compound, space group, system, theory, remark, result
OH-terminated amorphous Al2O3 (7.2 OH nm⁻²), -, "reaction SiH3Me → SiH2Me* + H* (SiH3Me = methylsilane), 1.11 nm² cell", optB88-vdW//r²SCAN+rVV10, not checked against measurements; one patch of a glass that a learned potential made; the slab has a lower form, ΔE_rxn (separated reactants → adsorbed products) 0.21 eV
dimolybdenum nitride, I4_1/amd, Ag incorporated on the Mo sublattice (AgMo), optB86b-vdW on r²SCAN geometries, "not checked against measurements; the host's order may not be its lowest; the perfect host can distort, which makes this less sure; may not be converged with the cell's size", dissolution energy of Ag with elemental bulk Ag and Mo as reference states 1.55 eV
Ta substituting for Al at the Σ3 (111)[1-10] symmetric tilt grain boundary in RhAl with the CsCl structure, -, one solute atom per 0.61 nm², r2SCAN, not checked against measurements; the fracture surfaces are metastable, "Rice-Wang change in work of separation per solute atom, solute at its most stable site on either fracture surface (negative if embrittling) -1.01 eV; change in the Griffith work of interfacial separation due to the solute (most stable site on either fracture surface) -0.26 J m-2; surface binding energy of the solute with respect to a substitutional site in bulk RhAl, most stable site on either fracture surface, negative for binding -1.44 eV"
wurtzite zinc oxide, P6_3mc, "Ru incorporated on the Zn sublattice (RuZn), in its lowest form at each charge", HSEsol, not checked against measurements, transition level ε(+2/+1) measured from the VBM 1.73 eV; pressure coefficient of the (+2/+1) transition level relative to the valence band maximum -12 meV/GPa; rate of change with pressure of E_C − E_T for the (+2/+1) level 27 meV/GPa
the reaction Al(N(CH3)3)* → Al* + N(CH3)3* on Ru(0001), -, -, harmonic transition-state theory on r²SCAN+rVV10//rev-vdW-DF2, the same calculation in rev-vdW-DF2 missed its lab check on barriers, "log₁₀ of the forward rate constant k_f (s⁻¹) at 200 °C 0.2; log₁₀ of the forward rate constant k_f (s⁻¹) at 300 °C 2.5; log₁₀ of the forward rate constant k_f (s⁻¹) at 400 °C 4.1; log10 of the reverse rate constant in s⁻¹ at 300 °C, per site at unit coverages 5.5"
t-phase ZrO2 (P42/nmc) with 9.38% Mg (cation-site basis) and 4.69% compensating O vacancies (O-site basis), -, "stress-free, one quasi-random Zr29Mg3O61 cell", HSE06, "not checked against measurements; the tetragonal cell is distorted, and is tetragonal only on average", tr(ε_∞)/3 4.53
the reaction Mo(CH2CHCH2)Cp(CO)2* → Mo(CH2CHCH2)(CO)2* + (Cp)* on Mo(110) precovered with 2.9 CH2CHCH2 per nm², -, 1.75 nm² cell, harmonic transition-state theory on rev-vdW-DF2, "this method missed its lab check on clean surfaces' barriers; the layer rearranges into a higher form than its reference, and a lower one may exist; an adsorbed state may be short-lived; the search may have missed a lower arrangement of the layer; a lower path may have been missed; only an estimate, as no saddle converged; may be too fast, as any rise to the separated fragments isn't counted; DFT didn't follow the whole path", log₁₀ of the forward rate constant k_f (s⁻¹) at 200 °C -14.6; log₁₀ of the forward rate constant k_f (s⁻¹) at 300 °C -9.4; log₁₀ of the forward rate constant k_f (s⁻¹) at 400 °C -5.7
"unsaturated Si bond (backing atoms Ge, Ge, O) in the vicinity of the boundary between HfO2/SiO2 and Si0.75Ge0.25(001) constrained to the Si in-plane lattice parameter", -, "0.4 Å into the Si0.75Ge0.25 from interface 4, the lower (001) face of Si0.75Ge0.25 against SiO2, total charge 0, reaction: Si-F + H2O → Si-OH + HF", HSE06 + transition-state theory with a kT/h prefactor, one path at one site in one model; not checked against measurements, log10(k_rev/s⁻¹) with zero-point energy correction at 125 °C 8.8; log10(k_rev/s⁻¹) with zero-point energy correction at 400 °C 10.7